| Compound | Space group | System | Functional | Remark | Volume per atom [Å³ per atom] |
|---|---|---|---|---|---|
| CaSn2 | #164 | +4.5% [11-20] uniaxial strain | optPBE-vdW | - | 31.3 |
| AlGa2N4Sc | #82 | - | PET-MAD-S 1.6+D3(BJ) (machine-learned potential) | - | 11.7 |
| FeCuB2 | Imm2 | - | HISS | doubtful: a missing or small moment may come from starting with too little spin, or none | 8.8 |
| AlVZn2 | #12 | - | r2SCAN+SOC | - | 13.7 |